DFT results

ZrTiNbSb (I4/mmm); r2SCAN meta-GGA; density: 7.467 g/cm^3; ⟨d_NN⟩: 2.953 Å; unit-cell edge length a: 5.067 Å; lattice constant c: 12.25 Å; average bond length from Ti to its 10 closest atoms: 2.981 Å; average bond length from Zr to its 10 closest atoms: 2.982 Å